Calculated properties

crystal  space group  system  functional  remark  result  measured
Al$_3$P$_2$As  P3m1, trigonal  germanium substituting for arsenic (GeAs), 1 in 4  PBE+D3(BJ)  doubtful: it includes the strain energy of another functional's geometry  substitution energy 1.78 eV  -
SnGe$_4$  C2/m, monoclinic  neutral tin antisite on the germanium site (SnGe) (site 2 of 4), 30-atom cell  r²SCAN  -  mean outward shift of the defect site's first shell of neighbours 0.132 Å; largest shift of a host atom 0.135 Å  -
Ge$_3$Si$_3$N$_8$  P-6, hexagonal  indium substituting for silicon (InSi), 1 in 6  HSE06+D3(BJ)  -  calculated widest gap near the Fermi level 3.518 eV; calculated gap between filled and empty levels 0.000 eV; largest spin moment on one atom 0.198 μB  -
Ba$_2$HF$_3$  R3m, rhombohedral  oxygen substituting for fluorine (OF) (site 3 of 3), 1 in 12  PBEsol  -  lattice constant a 4.353 Å; lattice constant c 21.51 Å; mean distance from the doped site to its 4 nearest neighbours 2.648 Å; change in volume per atom -0.108 %  -
indium(III) antimonide-I(110) surface  -  14.1 Å film  PBE  -  surface energy 0.36 J/m2  -
Pt$_2$SSe$_3$  Pm, monoclinic  antimony substituting for platinum (SbPt) (next to 2 S and 4 Se), 12.5% Sb  r2SCAN+D3(BJ)  -  lattice constant a 5.358 Å; lattice constant b 3.691 Å; lattice constant c 6.391 Å; mean distance from the doped site to its 6 nearest neighbours 2.654 Å; change in volume per atom 3.063 %  -
AlGa3As4  Cm  (010) surface, 4.0 Å film  HSE06@PBE  -  calculated band gap 2.52 eV  Ga0.75Al0.25As (alloy, F-43m): band gap 1.81 eV (film, 300 K, direct, reflectivity)
Ge$_2$N$_2$O(010) surface  Cmc2$_1$, orthorhombic  8.8 Å film  HSE06  -  calculated band gap 2.95 eV  -